| Compound | Space group | Case | Method | Remark | Result | measured |
|---|---|---|---|---|---|---|
| ZrV2Ru3 intermetallic | P4/mmm | - | DFT-r2SCAN | - | density of states within about 0.2 eV of the Fermi level 0.833 states/eV per atom | - |
| Heusler YCu2In | - | (1 1 0)-oriented surface, thickness t = 9.2 Å | DFT-PBEsol | - | density of states within about 0.2 eV of the Fermi level 0.562 states/eV per atom | - |
| yttrium copper telluride Y2CuTe | Cmcm | - | DFT-HSE06 | - | density of states within about 0.2 eV of the Fermi level 0.418 states/eV per atom | - |
| ordered W0.5Mo0.5 | - | (111)-oriented film, t ≈ 7 Å, outermost W atoms replaced with Ta | DFT-HSE06 | - | density of states within about 0.2 eV of the Fermi level 0.454 states/eV per atom | - |
| hafnium zinc carbide Hf2ZnC | - | (10-10)-oriented film, with a thickness of about 8 Å, orientation given in the ordered crystal's own axes | DFT (LDA) | - | density of states within about 0.2 eV of the Fermi level 0.691 states/eV per atom | - |
| Ni | R-3m | - | BEEF-vdW | - | density of states within about 0.2 eV of the Fermi level 1.752 states/eV per atom; mean Fermi velocity 2.165 10⁵ m/s; spin polarisation near the Fermi level -81.79 %; largest spin moment on one atom 0.642 μB | Ni (fcc, Fm-3m): ordered moment = 0.6 μB (for Ni, 0 K, neutron diffraction) |
| Sc5AuAl4 intermetallic | P4/mmm | (1 1 0)-oriented surface, thickness t = 7.1 Å | DFT-r2SCAN | - | density of states within about 0.2 eV of the Fermi level 0.889 states/eV per atom | - |
| calcium ruthenium copper silicide CaRuCuSi2 | - | (100)-oriented film, t ≈ 8 Å, outermost Ca atoms replaced with Mg | DFT (LDA) | - | density of states within about 0.2 eV of the Fermi level 0.638 states/eV per atom | - |
| Ni5In3Sn2 intermetallic | Cmcm | (0 1 0)-oriented surface, thickness t = 12.7 Å | DFT-HSE06 | doubtful | density of states within about 0.2 eV of the Fermi level 0.363 states/eV per atom | - |
| monoclinic NiCo2Se4 | C2/m | - | TM | - | density of states within about 0.2 eV of the Fermi level 0.583 states/eV per atom | - |
| Rh | R-3m | (0001)-oriented surface, thickness t = 19.6 Å | DFT-HSE06 | - | density of states within about 0.2 eV of the Fermi level 0.993 states/eV per atom | - |
| TiPdGe | P63mc | - | DFT (LDA) | - | density of states within about 0.2 eV of the Fermi level 0.393 states/eV per atom | - |
| Ti3Ga | Pmmn | (001) surface, 10.2 Å film | optB88-vdW | - | density of states within about 0.2 eV of the Fermi level 1.026 states/eV per atom | - |
| Sc2Zr2Ag intermetallic | I4/mmm | (1 1 0)-oriented surface, thickness t = 6.7 Å | DFT-r2SCAN | - | density of states within about 0.2 eV of the Fermi level 1.138 states/eV per atom | - |
| Pt5Ni4Cu intermetallic | P4/mmm | (1 1 0)-oriented surface, thickness t = 3.8 Å | DFT-HSE06 | - | density of states within about 0.2 eV of the Fermi level 0.409 states/eV per atom; spin polarisation near the Fermi level -29.11 %; largest spin moment on one atom 1.423 μB | - |
| titanium niobium carbide TiNb3C3 | R3m | (11-20)-oriented surface, thickness t = 6.2 Å | DFT-PBEsol | - | density of states within about 0.2 eV of the Fermi level 0.725 states/eV per atom | - |
| ScTi3 intermetallic | Cmcm | (0 0 1)-oriented surface, thickness t = 7.0 Å | DFT-r2SCAN | - | density of states within about 0.2 eV of the Fermi level 1.729 states/eV per atom | - |
| titanium iridium silicide Ti2IrSi2 | P4/mbm | - | N12 | - | density of states within about 0.2 eV of the Fermi level 0.561 states/eV per atom | - |
| La3Ag3In intermetallic | P-1 | (0 1 0)-oriented surface, thickness t = 11.2 Å | vdW-DF3-opt1 | - | density of states within about 0.2 eV of the Fermi level 1.169 states/eV per atom | - |
| ordered Sn0.25Ge0.75 | R-3 | (11-20)-oriented surface, thickness t = 5.2 Å | DFT-r2SCAN | - | density of states within about 0.2 eV of the Fermi level 0.342 states/eV per atom | - |
| scandium iron arsenide ScFe4As2 | P4_2/mnm | (1 0 0)-oriented surface, thickness t = 10.4 Å | DFT (LDA) | - | density of states within about 0.2 eV of the Fermi level 0.927 states/eV per atom; spin polarisation near the Fermi level 2.02 %; largest spin moment on one atom 2.672 μB | - |
| cesium cobalt phosphide CsCo2P2 | I4/mmm | (1 0 0)-oriented surface, thickness t = 7.3 Å | DFT-PBEsol | - | density of states within about 0.2 eV of the Fermi level 0.604 states/eV per atom; spin polarisation near the Fermi level -10.46 %; largest spin moment on one atom 0.381 μB | - |
| NbFeGe | Pnma | (010) surface, 9.5 Å film | DFT-r2SCAN | - | density of states within about 0.2 eV of the Fermi level 0.608 states/eV per atom; spin polarisation near the Fermi level -29.57 %; largest spin moment on one atom 3.014 μB | - |
| NbFeNiGa | I-4m2 | (100) surface, 5.8 Å film | DFT-r2SCAN | - | density of states within about 0.2 eV of the Fermi level 0.928 states/eV per atom | - |